Crystal & Space group & Case & Functional & Remark & Substitution energy [eV] \\
\hline
tetragonal InIr$_{4}$Ti$_{3}$ & P4/mmm, #123 & Cd at the In position, 1 of 4 replaced & PBEsol & - & 0.42 \\
hexagonal Ag$_{3}$CaGa$_{2}$ & P6/mmm, #191 & Si at the Ga position, 1 of 12 replaced & LDA & doubtful: it includes the strain energy of another functional's geometry & 0.41 \\
rhombohedral BeTe & R-3m, #166 & As at the Te position, 1 of 26 replaced & LDA & doubtful: it includes the strain energy of another functional's geometry & 0.81 \\
tetragonal CaMgSb & I4/mmm, #139 & Sc at the Ca position, 1 of 18 replaced & r2SCAN & - & 0.58 \\
rhombohedral CoRh$_{2}$Sc$_{4}$Zn & R-3m, #166 & Ir at the Rh position, 1 of 8 replaced & HSE06 & - & -0.19 \\
rhombohedral EuRbS$_{2}$ & R-3m, #166 & P at the S position, 1 of 14 replaced & PBEsol & - & 2.69 \\
monoclinic ordered Ga$_{0.25}$Al$_{0.75}$N & Cc, #9 & As at the N position (site 4 of 4), 1 of 16 replaced & PBEsol & - & 5.05 \\
Ba2CuTeO6 & I4/mmm & Se substituting for Te, 1 in 4 & r2SCAN & - & 2.67 \\
face-centered cubic Ir & - & Cr at a substitutional site, 1 of 27 replaced & OFR2 & doubtful: it includes the strain energy of another functional's geometry & -0.99 \\
Sr3AlO4F & I4/mcm & K substituting for Sr (10-fold site), 1 in 12 & PBEsol & - & 3.84 \\
monoclinic O$_{7}$P$_{2}$Pd$_{2}$ & C2/c, #15 & Au at the Pd position (site 2 of 2), 1 of 8 replaced & PET-OMat-S (machine-learned potential) & - & 1.03 \\
tetragonal ordered In$_{0.5}$Ga$_{0.25}$Al$_{0.25}$N & P-42m, #111 & Pb at the Ga position, 1 of 4 replaced & PET-OMat-S (machine-learned potential) & - & 2.90 \\
Mg3BN3 & P4/mmm & In substituting for B, 1 in 8 & HSE06 & doubtful: it includes the strain energy of another functional's geometry & 5.46 \\
L21 Au$_{2}$HfIn & - & Mg at the In position, 1 of 8 replaced & HSE06 & doubtful & -0.94 \\
D019 Ti3Sn & P63/mmc & Ir substituting for Sn, 1 in 6 & vdW-DF-C09 & doubtful: it includes the strain energy of another functional's geometry & 0.15 \\
cubic CuF$_{6}$Fr$_{2}$ & Fm-3m, #225 & Zn at the Cu position, 1 of 4 replaced & r2SCAN & doubtful: the cells may differ in a second way, such as a distortion that only some of them made, so their differences needn't come from the stated change & -0.70 \\
rhombohedral Al4C3 & R-3m & As substituting for C (5-fold site), 1 in 27 & MACE-MPA-0 (machine-learned potential) & - & 1.77 \\
hexagonal MoSiTa & P-62m, #189 & Re at the Mo position, 1 of 9 replaced & PET-OMat-S (machine-learned potential) & - & -0.14 \\
orthorhombic SSe & P2$_{1}$2$_{1}$2$_{1}$, #19 & Sb at the S position (site 2 of 2), 1 of 16 replaced & MACE-MPA-0+D3(BJ) (machine-learned potential) & doubtful: it relaxed to a cell whose proportions differ from the given one's by over 8% & 0.19 \\
monoclinic Ir$_{5}$SrZn$_{7}$ & C2, #5 & Cd at the Zn position (next to 5 Ir, 1 Sr and 4 Zn), 1 of 14 replaced & PBEsol & - & 0.50 \\
trigonal HfSnZr & P31m, #157 & Nb at the Hf position, 1 of 9 replaced & PET-OMat-S (machine-learned potential) & - & 0.42 \\
tetragonal Ag$_{3}$Sn & I4/mmm, #139 & Zn at the Ag position (site 1 of 2), 1 of 24 replaced & LDA & doubtful: it includes the strain energy of another functional's geometry & 0.30 \\
tetragonal InPd$_{2}$Yb$_{2}$ & P4/mbm, #127 & Pb at the In position, 1 of 6 replaced & HSE06 & - & 0.14 \\
Ba2ZnNAs & P21/m & Cu substituting for Zn, 1 in 8 & r2SCAN & doubtful & 1.02 \\
ilmenite-type ZnGeO3 & R-3 & Au substituting for Ge, 1 in 8 & SOGGA & doubtful: it includes the strain energy of another functional's geometry & 6.46 \\
chalcopyrite ZnSiAs2 & I-42d & Co substituting for Zn, 1 in 8 & HSE06 & doubtful: it includes the strain energy of another functional's geometry & 0.21 \\
ilmenite CdO$_{3}$Sn & R-3, #148 & Y at the Sn position, 1 of 8 replaced & PBEsol & - & -2.28 \\
PbCd3S4 & Cm & Se substituting for S (next to 3 Cd), 1 in 16 & PBEsol & - & 0.24 \\
La8Ge3AsTe4 & R-3m & Cl substituting for Te (site 2 of 2), 1 in 8 & PBEsol & - & -0.40 \\
roquesite (CuInS$_{2}$) & - & Ta at the Cu position, 1 of 8 replaced & SevenNet-l3i5 (machine-learned potential) & - & 1.72 \\
Hf2Ge & I4/mcm & Mn substituting for Ge, 1 in 8 & PET-OMat-S (machine-learned potential) & - & 2.11 \\
monoclinic AlLaNi & P2$_{1}$/c, #14 & Ga at the Al position, 1 of 8 replaced & AM05 & doubtful: it includes the strain energy of another functional's geometry & -0.31 \\